Computed values

According to r2SCAN, monoclinic YSc5N6 (10-1) (C2/m, no. 12) (top layer YSc5N6, then YSc5N6, from the bulk band edges) has an E_vac − E_CBM of 3.25 eV.
At the RPA+ on HSE06's orbitals level, Ru migration by the interstitial mechanism in AlAs (zinc-blende, charge 0, unpaired electrons: 2) shows an activation energy for 3D migration of 1.42 eV.
At the r2SCAN+rVV10 with HSE06 band edges level, Si on Ga's site in InGa2As3 (Cc) (site 4a at 0.0 0.42 -0.0, in the growth that favours it most) shows a formation energy (charge +1, Fermi level at VBM) of -0.33 eV and a formation energy (charge 0, Fermi level at VBM) of 0.67 eV.
At the HSE06 level, the Al-Ga pair (AlSn–GaSn) in tetragonal rutile tin(IV) oxide shows a magnetic moment (q = -1) of 1 Bohr magnetons and a magnetic moment (q = -2) of 0 Bohr magnetons.
At the CCSD(T) embedded in RPA+ level, interstitial Cu diffusion in BN (boron nitride) (zinc-blende, q = +1) (remark: this method missed its lab check) shows an activation energy for 3D migration of 0.42 eV.
According to r2SCAN, orthorhombic Ag2HgGeO4 (010) (Fmm2, no. 42) (top layer half a plane of Ag, then O) has a Δz of surface Ag (positive away from the slab center) of -0.72 angstrom.
At the r2SCAN+rVV10 with HSE06 band edges level, Pt vacancy in Rb2PtCl6 (Fm-3m) shows an emission bandwidth at room temperature for hole capture by a center of charge -1 of 0.53 eV.
According to r2SCAN, a chemically disordered alloy of V0.233Ta0.767B (Cmcm, no. 63) has an atomic volume of 10.8 Å^3/atom.
At the r2SCAN level, anhydrite (anhydrous calcium sulfate) (Cmcm, no. 63) shows an energy above the ground-state hull of 0.0 meV atom⁻¹, a cohesive energy of 5.13 eV/atom and a density ρ of 2.97 g cm⁻³. When CaSO4 (Cmcm) is measured, the cohesive energy is 2887.8 kJ/mol (298.15 K, enthalpy of atomisation at 298 K) and the density is 2.9 g/cm³ (anhydrite, specific gravity).
At the HSE06 level, Aurivillius-phase Bi2W2O9 (010) (Pbcn, no. 60) (top layer 2 O, then 4 O, from the bulk band edges) shows an ionization energy of 8.07 eV.
At the r2SCAN with HSE06 band edges level, As on Ge's site in yavapaiite-type BaGe(PO4)2 (C2/m) shows an E(1-/1+) - E_VBM of 3.50 eV and an E_CBM - E(1-/1+) of 3.04 eV.
At the r2SCAN level, the (001) surface of PrMnSi (P4/nmm) (ending in Pr over Si) (remark: 4f moments left out) shows a μ_loc (topmost Mn atoms) of 3.57 Bohr magnetons.
At the r2SCAN+rVV10 level, a chemically disordered alloy of Ge0.75Fe0.25Se2 (I-42d, no. 122) shows an avg. NN spacing (Ge–Se) of 2.37 angstrom and an avg. NN spacing (Fe–Se) of 2.33 angstrom.
According to r2SCAN+rVV10 with HSE06 band edges, S on Ge's site in Ag2GeTe2S (Cmc21) (remark: further charges may be stable) has a number of unpaired electrons in the -1 charge state of 1 and a number of unpaired electrons in the -2 charge state of 0.00.
At the r2SCAN level, tetragonal ZrTiAs (101) (I4/mmm, no. 139) (top layer half a plane of Ti, then Zr) shows a tensile surface stress τ averaged over in-plane directions of 2.0 N/m.
At the r2SCAN level, the (10-10) surface of Sc4InN3 (P63/mmc) (ending in In (out of Sc2InN2) over 2 Sc (out of Sc4N2), 2 N (out of Sc2InN2), Sc2In (out of Sc2InN2), Sc2N2 (out of Sc4N2), Sc2N2 (out of Sc2InN2) and Sc2InN2) shows a Δz of surface In (positive away from the slab center) of 0.05 angstrom.